Calculated properties

According to HSE06 on r²SCAN geometries, an O atom (bonded to 4 In; 3.18 Å from the defect) at an O vacancy holding one H (charge -1; as H on metal; the missing O was bonded to 3 In and 1 Zn; nearest metals Zn at 1.7 Å, In at 2.1 Å, In at 2.4 Å, In at 2.5 Å and In at 3.5 Å) in amorphous In-Ga-Zn oxide (In:Ga:Zn = 3:1:2) (remark: such values missed their lab check; a learned potential made the glass; it may ionize in a larger cell; metals trap two of the electrons, and in HSE06 such forms are almost never as stable as charge +1) has a C_Q(¹⁷O) of 1.76 MHz. At the HSE06 on r²SCAN geometries level, an O atom (bonded to 1 In, 1 Ga and 2 Zn; 3.62 Å from the defect) at interstitial H (charge +1; as a hydroxyl; nearest metals Zn at 2.4 Å, Zn at 2.5 Å, In at 2.6 Å, In at 2.8 Å and Ga at 3.3 Å) in amorphous InGaZnO4 (cooled at 3 K/ps) (remark: such values missed their lab check; a learned potential made the glass) shows a C_Q(¹⁷O) of 3.14 MHz. According to HSE06 on r²SCAN geometries, an O atom (bonded to 3 In and 1 Zn at 2.01 to 2.24 Å) in non-crystalline In–Ga–Zn oxide with [In]:[Ga]:[Zn] = 4:2:3 (defect-free, quenched sample 5) (remark: such values missed their lab check; a learned potential made the glass) has a C_Q(¹⁷O) of 2.06 MHz. According to DFT (r2SCAN), an O atom (bonded to 2 In and 1 Ga; 3.50 Å from the defect) at interstitial H (charge +1; as a hydroxyl; nearest metals In at 2.5 Å, In at 2.6 Å, In at 2.8 Å, Ga at 3.1 Å and In at 3.1 Å) in non-crystalline In–Ga–Zn oxide with [In]:[Ga]:[Zn] = 4:1:1 (remark: such values missed their lab check; a learned potential made the glass) has a C_Q(¹⁷O) of 4.76 MHz and an EFG asymmetry parameter η of 0.64. According to DFT (r2SCAN), an O atom (bonded to 3 Zn; to 4 Zn without the defect; 1.62 Å from the defect) at an O vacancy holding two H (charge +2; as one H on metal and a hydroxyl; the missing O was bonded to 1 In and 3 Zn; nearest metals Zn at 1.9 Å, Zn at 1.9 Å, In at 2.4 Å, Zn at 2.5 Å and Zn at 3.0 Å) in a-In-Zn-O (cation ratio In:Zn = 1:3) (remark: such values missed their lab check; a learned potential made the glass; the sign means little, as η is near 1) has a C_Q(¹⁷O) of -3.42 MHz and an EFG asymmetry parameter η of 0.94. At the LAK on r²SCAN geometries level, an O atom (bonded to 3 In and 1 Ga; 2.78 Å from the defect) at an O vacancy holding two H (charge +2; as one H on metal and a hydroxyl; the missing O was bonded to 2 In, 1 Ga and 1 Zn; nearest metals Zn at 2.0 Å, Ga at 2.1 Å, In at 2.5 Å, In at 2.9 Å and Ga at 3.2 Å) in non-crystalline In–Ga–Zn oxide with [In]:[Ga]:[Zn] = 1:2:1 (remark: such values missed their lab check; a learned potential made the glass) shows a C_Q(¹⁷O) of 1.77 MHz. According to DFT (r2SCAN), an O atom (bonded to 3 In and 1 Ga; 2.65 Å from the defect) at an O vacancy (charge 0; the missing O was bonded to 3 In; nearest metals In at 1.3 Å, In at 1.9 Å, In at 2.5 Å, In at 3.6 Å and In at 3.6 Å) in non-crystalline In–Ga–Zn oxide with [In]:[Ga]:[Zn] = 10:1:1 (remark: such values missed their lab check; a learned potential made the glass; includes a lasting rearrangement of the glass) has a C_Q(¹⁷O) of 2.56 MHz and an EFG asymmetry parameter η of 0.35. According to LAK on r²SCAN geometries, an O atom (bonded to 1 In and 2 Ga; 3.37 Å from the defect) at an O vacancy holding one H (charge -1; as H on metal; the missing O was bonded to 2 In and 1 Ga; nearest metals Ga at 1.8 Å, In at 1.8 Å, In at 2.0 Å, Ga at 3.2 Å and Ga at 3.2 Å) in non-crystalline In–Ga–Zn oxide with [In]:[Ga]:[Zn] = 1:3:2 (remark: such values missed their lab check; a learned potential made the glass; it may ionize in a larger cell; metals trap two of the electrons, and in HSE06 such forms are almost never as stable as charge +1) has a C_Q(¹⁷O) of 4.13 MHz. At the HSE06 on r²SCAN geometries level, an O atom (bonded to 3 Ga; 3.03 Å from the defect) at an O vacancy holding one H (charge -1; as H on metal; the missing O was bonded to 3 In and 1 Ga; nearest metals Ga at 1.7 Å, In at 1.8 Å, In at 2.5 Å, Ga at 3.6 Å and Ga at 3.7 Å) in amorphous In-Ga oxide (In:Ga = 1:1) (remark: such values missed their lab check; a learned potential made the glass; metals trap two of the electrons, and in HSE06 such forms are almost never as stable as charge +1) shows a C_Q(¹⁷O) of 5.79 MHz. At the DFT (r2SCAN) level, an O atom (bonded to 2 In and 2 Zn at 1.96 to 2.16 Å) in non-crystalline In–Ga–Zn oxide with [In]:[Ga]:[Zn] = 5:1:3 (defect-free, quenched sample 2) (remark: such values missed their lab check; a learned potential made the glass) shows a C_Q(¹⁷O) of 2.50 MHz and an EFG asymmetry parameter η of 0.63. At the HSE06 on r²SCAN geometries level, an O atom (bonded to 1 Ga and 3 Zn; 3.40 Å from the defect) at interstitial H (charge +1; as a hydroxyl; nearest metals Zn at 2.3 Å, Zn at 2.4 Å, Zn at 2.5 Å, Zn at 2.7 Å and Zn at 3.0 Å) in amorphous Ga-Zn oxide (Ga:Zn = 1:5) (remark: such values missed their lab check; a learned potential made the glass) shows a C_Q(¹⁷O) of -4.04 MHz. At the HSE06 on r²SCAN geometries level, an O atom (bonded to 1 In and 2 Zn; 3.00 Å from the defect) at interstitial H (charge -1; as a hydroxyl; nearest metals Zn at 2.4 Å, Zn at 2.4 Å, Zn at 2.6 Å, In at 2.9 Å and In at 3.0 Å) in non-crystalline In–Ga–Zn oxide with [In]:[Ga]:[Zn] = 2:1:2 (remark: such values missed their lab check; a learned potential made the glass; it may ionize in a larger cell; metals trap two of the electrons, and in HSE06 such forms are almost never as stable as charge +1; includes a lasting rearrangement of the glass) shows a C_Q(¹⁷O) of 5.14 MHz. At the HSE06 on r²SCAN geometries level, an O atom (bonded to 3 Zn at 1.87 to 1.96 Å) in amorphous In-Ga-Zn oxide (In:Ga:Zn = 1:1:4) (defect-free, quenched sample 2) (remark: such values missed their lab check; a learned potential made the glass) shows a C_Q(¹⁷O) of 3.35 MHz. At the DFT (r2SCAN) level, an O atom (bonded to 4 In; 3.23 Å from the defect) at an O vacancy holding two H (charge 0; as two H on metals; the missing O was bonded to 4 In; nearest metals In at 2.0 Å, In at 2.1 Å, In at 2.9 Å, In at 3.2 Å and In at 3.6 Å) in In2O3 in the amorphous state (remark: such values missed their lab check; a learned potential made the glass; the structure isn't a minimum in HSE06) shows a C_Q(¹⁷O) of 2.34 MHz and an EFG asymmetry parameter η of 0.47. According to LAK on r²SCAN geometries, an O atom (bonded to 4 In at 2.09 to 2.33 Å) in non-crystalline In–Ga–Zn oxide with [In]:[Ga]:[Zn] = 3:1:1 (defect-free, quenched sample 3) (remark: such values missed their lab check; a learned potential made the glass) has a C_Q(¹⁷O) of -1.72 MHz. At the HSE06 on r²SCAN geometries level, an O atom (bonded to 1 In, 1 Ga and 1 Zn; 2.84 Å from the defect) at interstitial H (charge -1; as a hydroxyl; nearest metals Ga at 2.5 Å, Zn at 2.8 Å, In at 2.9 Å, Ga at 3.0 Å and Zn at 3.3 Å) in non-crystalline In–Ga–Zn oxide with [In]:[Ga]:[Zn] = 1:1:2 (remark: such values missed their lab check; a learned potential made the glass; metals trap two of the electrons, and in HSE06 such forms are almost never as stable as charge +1; includes a lasting rearrangement of the glass) shows a C_Q(¹⁷O) of 4.51 MHz.